Within GGA-PBE, pentaniobium trisilicide in I4/mcm is found to have a magnetic moment per atom of 0.00 μ_B/atom.
Lu₅In₃ in P6₃/mcm was studied in GGA-PBE, where its magnetic moment per atom equals 0.00 μ_B/atom.
Within r2SCAN meta-GGA, cesium hexafluorohafnate in P-3m1 is found to have a magnetic moment per atom of 0.00 μ_B/atom.
Within HSE06+D3, TlCuAl2Te4 in Amm2 is found to have a magnetic moment per atom of 0.00 μ_B/atom.
zinc hexafluorostannate in Pn-3 was studied in HSE06 hybrid DFT, where its magnetic moment per atom equals 0.00 μ_B/atom.
Within r2SCAN+rVV10, CoAuO₂ in P6₃/mmc is found to have a magnetic moment per atom of 0.00 μ_B/atom.
Within rev-vdW-DF2, CaTiBr₆ in P312 is found to have a magnetic moment per atom of 0.00 μ_B/atom.
Sc₂BC₂ in I4/mmm was studied in r2SCAN meta-GGA, where its magnetic moment per atom equals 0.00 μ_B/atom.